{"formula": "AgSb2S3Br", "sg": "P21/m", "xc": "r2SCAN+rVV10", "calculated minimum direct energy gap [eV]": 1.41}
{"formula": "Cs₂PbGeBr₆", "sg": "P-3m1, trigonal", "xc": "r2SCAN+rVV10", "calculated minimum direct energy gap [eV]": 3.18}